crystal & space group & method & remark & energy per atom referenced to the I-43m structure [meV per atom] \\
\hline
open-framework silicon (Si24) & Cmcm & r²SCAN & doubtful: it includes the strain energy of another functional's geometry & 2.04 \\